{"formula": "adsorbed Al monomer on compressively strained Cu(110) (3%, biaxial)", "xc": "transition-state theory on RPBE with r2SCAN+rVV10's prefactor", "remark": "not checked against measurements; the adatom is metastable, as it's lower once it enters or rearranges the surface; the prefactor is assumed, and may be tenfold off", "rate per path of exchange with a surface atom (25 °C) [s⁻¹]": 1.5e+11, "rate per path of exchange with a surface atom (100 °C) [s⁻¹]": 3.3e+11}
{"formula": "gallium monophosphide", "case": "S–vacancy defect pair (SP–VGa), lowest-energy configuration for each charge state", "xc": "HSE06", "remark": "the spin is unsure; not checked against measurements", "transition level above the valence band top at a hydrostatic volume change of -1.5% (0/-1) [eV]": 0.537, "transition level above the valence band top at a hydrostatic volume change of +1.5% (0/-1) [eV]": 0.564, "transition level above the valence band top at +2% biaxial strain in the (001) plane in the most favourable orientation (0/-1) [eV]": 0.437, "transition level above the valence band top at -1% strain under uniaxial stress along [110] in the most favourable orientation (0/-1) [eV]": 0.481, "transition level above the valence band top at +1% strain under uniaxial stress along [110] in the most favourable orientation (0/-1) [eV]": 0.533}
{"formula": "an antiparallel bilayer of H-WTe2 on PtS2 in AbC BaB stacking", "case": "sites lettered from the bottom, anions in capitals, strained to a common lattice", "xc": "HSE06 on r2SCAN+rVV10 geometries", "remark": "not checked against measurements", "calculated band gap [eV]": 0.8}
{"formula": "β-Si3N4(0001) with 6.0 NH2 and 6.0 NH per nm²", "case": "band of the antisymmetric N-H stretch of weakly hydrogen-bonded NH2 bonded to Hf and Si (the lower in wavenumber of 2 such; one mode per cell) at the reacting site after the step N-H* + N-Hf(NH2)3* → (N)2Hf(NH2)2* + NH3 (earlier: HfCl4 binds at N-H and loses Cl as HCl, then NH3 replaces the grafted group's Cl with NH2, releasing HCl (three times)), 1.5 nm² cell", "xc": "rev-vdW-DF2", "remark": "not checked against measurements; the product may have lower forms", "infrared intensity (per cell, field normal to the surface) [km/mol]": 6.1}
{"formula": "hydroxylated (0001) surface of α-Al2O3 at a bridging OH coverage of 15.3 nm⁻²", "case": "band of the symmetric C-H stretch of CH3 bonded to Al (5 modes per cell) at the reacting site after the step O-SiMe3* + Al2Me6 → O-Al2Me5* + SiMe4 (earlier: SiMe3(NMe2) binds at O-H and loses NMe2 as HNMe2), simulation cell of 1.4 nm²", "xc": "GGA-PBEsol", "remark": "not checked against measurements; the product may have lower forms", "infrared intensity (per cell, field normal to the surface) [km/mol]": 13}
{"formula": "N(CH3)2 adsorbed on CsCl-type RuSi(110), Ru/Si termination, C precoverage 6.2 nm⁻²", "case": "A = 0.97 nm²", "xc": "rev-vdW-DF2", "remark": "this method missed its lab check on clean surfaces; the surface itself rearranges; may include a further rebuilding of the surface", "formation energy (against CH4(g), NH3(g) and H2(g)) [eV]": 0.38, "change in adsorption energy from the clean surface (positive if weaker) [eV]": -1.11}
{"formula": "bilayer of GaSe-type GaInS2 (S-Ga-In-S from the bottom) on SnS2 in AbC CbbC stacking", "case": "stacking written from the bottom layer up, anion sites capitalized, lattice mismatch fully accommodated by strain", "xc": "LDA", "remark": "not checked against measurements", "energy relative to AbC AccA stacking [meV per unit cell]": 67.51, "interlayer spacing between the facing atomic planes [Å]": 3.654, "electrostatic potential step (vacuum above minus below) [mV]": -364.6}
{"formula": "In-Ga-Zn oxide (amorphous, 1:4:1 metal atomic ratio)", "case": "O atom (bonded to 2 Ga and 2 Zn; 2.87 Å from the defect) at interstitial H (charge +1; as a hydroxyl; nearest metals Ga at 2.3 Å, Zn at 2.4 Å, Zn at 2.4 Å, Ga at 2.7 Å and Ga at 3.0 Å)", "xc": "LAK on r2SCAN geometries", "remark": "such values missed their lab check; a learned potential made the glass", "quadrupole coupling C_Q of ¹⁷O [MHz]": 4.10}